crystal; space group; theory; result
ilmenite-type zinc metasilicate; R-3; r²SCAN; net magnetic moment μ 0.00 μB/atom
W2BaO6; Cmcm; HSE; computed E_gap 0.00 eV